Calculated properties

| formula | space group | case | functional | remark | result |
|---|---|---|---|---|---|
| rock-salt ZnO | Fm-3m | -1.5% uniaxial strain along [001] | PET-OMat-S (machine-learned potential) | - | energy relative to the unstrained cell 0.785 meV/atom; uniaxial stress, positive in tension -1.613 GPa |
| Au1 Cu1 Pt1 Sc1 | Pmmm, #47 | (001) plane strained biaxially by +2.25% | SevenNet-0 (machine-learned potential) | - | energy relative to the unstrained cell 7.993 meV/atom; mean in-plane stress, positive in tension 3.514 GPa |
| Si2C3 | Imma | +2.4% biaxial strain in the (010) plane, other dimensions held | rVV10 | - | energy relative to the unstrained cell 21.93 meV/atom; mean in-plane stress, positive in tension 12.14 GPa |
| Au4 Pt4 Zr1 | I4/mmm, #139 | [100], [001] shear strain component = +2.25% | PET-OMat-S (machine-learned potential) | - | energy relative to the unstrained cell 1.556 meV/atom; shear stress 1.312 GPa |
| Co1 Hf1 Mn1 Rh1 | F-43m, #216 | +0.5% [001] uniaxial strain | MACE-MPA-0 (machine-learned potential) | - | energy relative to the unstrained cell 0.101 meV/atom; uniaxial stress, positive in tension 0.425 GPa |
| Ga1 In3 Te4 | - | nanosheet, uniaxial strain εxx = +1.5%, x ∥ shortest lattice vector | GGA-PBEsol | - | energy relative to the unstrained cell 1.152 meV/atom; uniaxial stress, positive in tension 0.649 N/m |
| K3AsP2 | C2/c | -0.8% uniaxial strain along [100] | DFT-LDA | - | energy relative to the unstrained cell -0.054 meV/atom; uniaxial stress, positive in tension 0.163 GPa |
| Sb1 Se2 | C2/m, #12 | (001) plane strained biaxially by +3% | r2SCAN+D3(BJ) | - | energy relative to the unstrained cell 7.258 meV/atom; mean in-plane stress, positive in tension 1.316 GPa |
| Ga2 Mg2 S5 | P-3m1, #164 | (0001) plane strained biaxially by -2% | PET-OMat-S+D3(BJ) (machine-learned potential) | - | energy relative to the unstrained cell 7.265 meV/atom; mean in-plane stress, positive in tension -3.026 GPa |
| Al8 C2 O1 S7 | Cm, #8 | +1.5% (010) biaxial strain, out-of-plane dimension fixed | r²SCAN | - | energy relative to the unstrained cell 3.528 meV/atom; mean in-plane stress, positive in tension 2.061 GPa |
| Al1 Ga1 In1 Sb3 | Cm, #8 | -3% [001] uniaxial strain | SevenNet-0 (machine-learned potential) | - | energy relative to the unstrained cell 2.799 meV/atom; uniaxial stress, positive in tension -0.896 GPa |
| Hf2 Mg1 Pt4 Zn1 | R-3m, #166 | -1.2% [0001] uniaxial strain | MACE-MPA-0 (machine-learned potential) | - | energy relative to the unstrained cell 1.312 meV/atom; uniaxial stress, positive in tension -2.142 GPa |
| In3AlN3As | Pm | -2.4% biaxial strain in the (100) plane | PET-OMat-S+D3(BJ) (machine-learned potential) | - | energy relative to the unstrained cell 14.14 meV/atom; mean in-plane stress, positive in tension -5.609 GPa |
| Zr2N2O | C2/m | +3% biaxial strain in the (100) plane | r²SCAN | doubtful | energy relative to the unstrained cell 20.82 meV/atom |
| α-silver gallium oxide | - | -0.8% [0001] uniaxial strain | GGA-PBEsol | - | energy relative to the unstrained cell 1.061 meV/atom; uniaxial stress, positive in tension -3.228 GPa |
| S3 Se1 W2 | R3m, #160 | (0001) plane strained biaxially by -1.2% | r2SCAN+D3(BJ) | - | energy relative to the unstrained cell 5.001 meV/atom; mean in-plane stress, positive in tension -3.658 GPa |
| Al2 Co3 | P4/mmm, #123 | (001) plane strained biaxially by +1% | MEAM (force field) | - | energy relative to the unstrained cell 1.854 meV/atom; mean in-plane stress, positive in tension 2.504 GPa |
| Ag6 Al1 Co1 | P4/mmm, #123 | +2.25% (001) biaxial strain, out-of-plane dimension fixed | MACE-MPA-0 (machine-learned potential) | - | energy relative to the unstrained cell 9.451 meV/atom; mean in-plane stress, positive in tension 3.753 GPa |
| C8 Si5 Ti3 | P3m1, #156 | (11-20) plane strained biaxially by -2% | GGA-PBEsol | - | energy relative to the unstrained cell 12.06 meV/atom; mean in-plane stress, positive in tension -8.137 GPa |
| Ag1 Cl1 K2 | Cmcm, #63 | [001], [100] shear strain component = +4.5% | DFT-LDA | - | energy relative to the unstrained cell 3.132 meV/atom; shear stress 0.737 GPa |
| Bi1 F1 Sr1 Zn1 | P4/nmm, #129 | (001) plane strained biaxially by +1.5% | Hartree-Fock | - | energy relative to the unstrained cell 3.673 meV/atom; mean in-plane stress, positive in tension 1.426 GPa |
| Ca1 Cd2 P2 | P-3m1, #164 | +2% (0001) biaxial strain, out-of-plane dimension fixed | DFT-LDA | - | energy relative to the unstrained cell 9.030 meV/atom; mean in-plane stress, positive in tension 3.378 GPa |
| C6 F8 O4 | P-1, #2 | +3% [100] uniaxial strain | rVV10 | - | energy relative to the unstrained cell 0.553 meV/atom; uniaxial stress, positive in tension 0.474 GPa |
| Pb2ScBiO6 | R-3 | +1.5% uniaxial strain along [0001], other dimensions held | GGA-PBEsol | - | energy relative to the unstrained cell 1.169 meV/atom; uniaxial stress, positive in tension 2.056 GPa |
| Hf4 S3 Se7 Sn1 | P3m1, #156 | +0.8% [1-100] uniaxial strain | PET-MAD-S 1.6+D3(BJ) (machine-learned potential) | - | energy relative to the unstrained cell 0.536 meV/atom; uniaxial stress, positive in tension 0.891 GPa |
| SC16 GaAs | Pa-3 | +1% uniaxial strain along [110] | HSE | - | energy relative to the unstrained cell 0.795 meV/atom; uniaxial stress, positive in tension 1.155 GPa |
| Sc1 Te2 | Immm, #71 | +1% [010] uniaxial strain | r²SCAN | doubtful | energy relative to the unstrained cell 0.872 meV/atom |
| Bi1 S2 Sb3 Se2 Te2 | Pm, #6 | -1.2% [100] uniaxial strain | r2SCAN+D3(BJ) | - | energy relative to the unstrained cell 0.839 meV/atom; uniaxial stress, positive in tension -0.745 GPa |
| Ag2 Ga1 In2 Sn3 | C222, #21 | (100) plane strained biaxially by -1% | r²SCAN | doubtful: the k-mesh, or the interpolation on it, may be too coarse | energy relative to the unstrained cell 0.632 meV/atom; mean in-plane stress, positive in tension -0.307 GPa |
| Cd1 Hg1 S2 | Pna21, #33 | +1.5% (001) biaxial strain, out-of-plane dimension fixed | PET-OMat-S (machine-learned potential) | - | energy relative to the unstrained cell 4.244 meV/atom; mean in-plane stress, positive in tension 1.653 GPa |
| Ga1 In1 S3 | P61, #169 | (0001) plane strained biaxially by +2% | GGA-PBEsol | - | energy relative to the unstrained cell 2.581 meV/atom; mean in-plane stress, positive in tension 0.993 GPa |
| Sr2IrPtGa4 | Amm2 | -0.75% biaxial strain in the (001) plane | PET-MAD-S 1.6 (machine-learned potential) | - | energy relative to the unstrained cell 1.132 meV/atom; mean in-plane stress, positive in tension -1.117 GPa |